First-principles data

* orthorhombic ordered InTe0.5S0.5 (space group No. 31), uniaxial strain ε = -1% along [001]: r2SCAN+D4 theoretical band-gap energy 1.53 eV
* Nb4PdIn (space group P2/m): LDA theoretical band-gap energy 0.00 eV
* monoclinic ordered Mg0.75Hg0.25O (space group No. 12): mBJ theoretical band-gap energy 2.25 eV
* tetragonal O4SiTi (space group No. 88): DD-r2SCANH theoretical band-gap energy 4.63 eV